Simulation summary

TaTi4C5 (R-3m), +1.5% biaxial strain in the (0001) plane, other dimensions held | GFN1-xTB (tight binding) | energy relative to the unstrained cell: 8.295 meV/atom | mean in-plane stress, positive in tension: 9.015 GPa
titanium orthosilicate (P63mc), -0.5% biaxial strain in the (0001) plane | rigid-ion Morse (force field) | energy relative to the unstrained cell: 0.644 meV/atom | mean in-plane stress, positive in tension: -1.000 GPa
MgZnGe2O6 (R3), +2.4% uniaxial strain along [11-20] | rigid-ion Morse (force field) | energy relative to the unstrained cell: 5.264 meV/atom | uniaxial stress, positive in tension: 7.085 GPa
α-cesium tin triiodide (Pm-3m), +2% uniaxial strain along [001], other dimensions held | DFT (r2SCAN) (remark: doubtful) | energy relative to the unstrained cell: 2.260 meV/atom